Task: estimate the transition-state theory on r2SCAN+rVV10 (no better than guessing on published processes) result for the initial uptake of HfI4 with no inhibitor on bare cobalt(0001) versus amorphous SiO2, OH coverage 4.1 nm⁻² (precursor gas at 10 Pa) (remark: this method missed its lab check on sticking probabilities; first steps on ideal surfaces, not a film's selectivity; one patch of a glass that a learned potential made; the reference surface relaxed to a lower form; the slab has a lower form; this approach missed its lab check on selectivity; uptake on Co(0001) may be too high).
Answer: log10(R_Co(0001)/R_SiO2) for uptake at 150 °C 0.0, log10(R_Co(0001)/R_SiO2) for uptake at 250 °C 0.0 and log10(R_Co(0001)/R_SiO2) for uptake at 350 °C 0.0